When a Zn atom (bonded to 4 O; 3.02 Å from the defect) at interstitial H (charge -1; as H on metal; nearest metals Zn at 1.7 Å, Zn at 2.0 Å, Zn at 2.2 Å, Zn at 3.0 Å and Ga at 3.2 Å) in amorphous Ga-Zn-O with Ga:Zn = 1:5 is calculated with LAK on r2SCAN geometries (remark: such values missed their lab check; a learned potential made the glass; usually not the lowest form at this charge), the quadrupole coupling C_Q of ⁶⁷Zn is 23.1 MHz. We ran DFT (r2SCAN) on a Zn atom (bonded to 5 O; 3.93 Å from the defect) at interstitial H (charge +1; as a hydroxyl; nearest metals Zn at 2.3 Å, Ga at 2.5 Å, In at 2.6 Å, Zn at 2.8 Å and In at 2.9 Å) in a-InGaZnO4 at a low density of 5.53 g/cm³ (remark: such values missed their lab check; a learned potential made the glass) and found that its quadrupole coupling C_Q of ⁶⁷Zn is 21.3 MHz and its field-gradient asymmetry η is 0.36. When a Zn atom (bonded to 5 O; 3.24 Å from the defect) at an O vacancy (charge +2; the missing O was bonded to 2 In and 2 Ga; nearest metals In at 2.2 Å, In at 2.5 Å, Ga at 2.5 Å, Ga at 2.6 Å and In at 3.0 Å) in amorphous InGaZnO_x (In/Ga/Zn molar ratio 2/1/1) is calculated with HSE06 on r2SCAN geometries (remark: such values missed their lab check; a learned potential made the glass; includes a lasting rearrangement of the glass), the quadrupole coupling C_Q of ⁶⁷Zn is 19.6 MHz. We ran LAK on r2SCAN geometries on a Zn atom (bonded to 4 O; 3.91 Å from the defect) at interstitial H (charge -1; as a hydroxyl; nearest metals Ga at 2.4 Å, Zn at 2.6 Å, Zn at 2.8 Å, In at 2.9 Å and Ga at 3.0 Å) in amorphous In-Ga-Zn oxide (In:Ga:Zn = 4:2:3) (remark: such values missed their lab check; a learned potential made the glass; metals trap two of the electrons, and in HSE06 such forms are almost never as stable as charge +1) and found that its quadrupole coupling C_Q of ⁶⁷Zn is -13.8 MHz. When a Zn atom (bonded to 3 O; 2.44 Å from the defect) at interstitial H (charge -1; as a hydroxyl; nearest metals Zn at 2.3 Å, Zn at 2.4 Å, Zn at 2.4 Å, Zn at 2.5 Å and In at 2.8 Å) in amorphous In-Zn-O with In:Zn = 1:5 is calculated with HSE06 on r2SCAN geometries (remark: such values missed their lab check; a learned potential made the glass; it may ionize in a larger cell; metals trap two of the electrons, and in HSE06 such forms are almost never as stable as charge +1), the quadrupole coupling C_Q of ⁶⁷Zn is 47.5 MHz. When a Zn atom (bonded to 5 O at 2.04 to 2.23 Å) in amorphous InGaZnO_x (In/Ga/Zn molar ratio 5/1/3) (defect-free, quenched sample 2) is calculated with LAK on r2SCAN geometries (remark: such values missed their lab check; a learned potential made the glass; the sign means little, as η is near 1), the quadrupole coupling C_Q of ⁶⁷Zn is -12.9 MHz. We ran DFT (r2SCAN) on a Zn atom (bonded to 4 O; 2.76 Å from the defect) (the lower in coupling of 2 such) at an O vacancy holding two H (charge +2; as one H on metal and a hydroxyl; the missing O was bonded to 2 In and 2 Zn; nearest metals In at 2.0 Å, Zn at 2.1 Å, In at 2.7 Å, Zn at 3.3 Å and Zn at 3.4 Å) in amorphous In-Zn-O with In:Zn = 2:1 (remark: such values missed their lab check; a learned potential made the glass) and found that its quadrupole coupling C_Q of ⁶⁷Zn is -32.0 MHz and its field-gradient asymmetry η is 0.21. When a Zn atom (bonded to 4 O; to 5 O without the defect; 2.03 Å from the defect) at an O vacancy (charge 0; the missing O was bonded to 2 Ga and 1 Zn; nearest metals Ga at 1.5 Å, Ga at 1.6 Å, Zn at 2.0 Å, Zn at 2.7 Å and Zn at 3.6 Å) in amorphous Ga-Zn-O with Ga:Zn = 1:2 is calculated with DFT (r2SCAN) (remark: such values missed their lab check; a learned potential made the glass), the quadrupole coupling C_Q of ⁶⁷Zn is 38.1 MHz and the field-gradient asymmetry η is 0.67. We ran r2SCAN with semicore states on a Zn atom (bonded to 4 O at 1.93 to 2.01 Å) in amorphous InGaZnO_x (In/Ga/Zn molar ratio 10/1/1) (defect-free, quenched sample 4) (remark: such values missed their lab check; a learned potential made the glass) and found that its quadrupole coupling C_Q of ⁶⁷Zn is 26.6 MHz. We ran DFT (r2SCAN) on a Zn atom (bonded to 4 O at 1.86 to 2.10 Å) in amorphous In-Ga-Zn oxide (In:Ga:Zn = 1:1:4) (defect-free, quenched sample 1) (remark: such values missed their lab check; a learned potential made the glass; the sign means little, as η is near 1) and found that its quadrupole coupling C_Q of ⁶⁷Zn is 20.8 MHz and its field-gradient asymmetry η is 0.97. We ran LAK on r2SCAN geometries on a Zn atom (bonded to 4 O; 3.43 Å from the defect) at an O vacancy holding two H (charge +2; as one H on metal and a hydroxyl; the missing O was bonded to 2 In and 1 Ga; nearest metals Ga at 1.7 Å, In at 2.1 Å, Zn at 3.2 Å, In at 3.3 Å and Zn at 3.4 Å) in amorphous In-Ga-Zn oxide (In:Ga:Zn = 5:1:6) (remark: such values missed their lab check; a learned potential made the glass) and found that its quadrupole coupling C_Q of ⁶⁷Zn is -18.5 MHz. We ran DFT (r2SCAN) on a Zn atom (bonded to 4 O; 2.48 Å from the defect) at interstitial H (charge -1; as a hydroxyl; nearest metals Zn at 2.4 Å, Zn at 2.4 Å, Zn at 2.5 Å, Ga at 2.8 Å and In at 3.0 Å) in amorphous InGaZnO_x (In/Ga/Zn molar ratio 1/1/2) (remark: such values missed their lab check; a learned potential made the glass; it may ionize in a larger cell; metals trap two of the electrons, and in HSE06 such forms are almost never as stable as charge +1) and found that its quadrupole coupling C_Q of ⁶⁷Zn is 9.0 MHz and its field-gradient asymmetry η is 0.42.